When Cl_{I} in gold(I) iodide (Cmme, No. 67) (1-in-16 replacement) is calculated with r²SCAN+D3(BJ), the lattice constant a is 5.814 Å, the lattice constant b is 6.193 Å, the lattice constant c is 7.164 Å, the mean distance from the doped site to its 2 nearest neighbours is 2.393 Å and the change in volume per atom is -1.062 %.